PBEsol on HSE06 geometries predicts that Au_C in diamond (carbon) (charge -1, spin 1, about C3v symmetry, nucleus: C with 4 C at 1.50 to 1.57 Å, 2.57 Å from the atom with the most spin, mean of 6 alike) has a carbon-13 contact hyperfine coupling of -3.90 MHz, an axial component b of the carbon-13 hyperfine tensor (A∥ = a + 2b) of -0.61 MHz and a net spin within the atom's Voronoi cell of 0.015 electrons.